Calculations on half-Heusler BiMgCu with PBEsol yield a density of 7.752 g/cc, a ⟨d_NN⟩ of 2.743 angstrom, a cell length a of 6.336 angstrom and an average Mg-site bond length (4 nearest neighbors) of 2.743 angstrom. In experiments on it, a = 6.26 Å.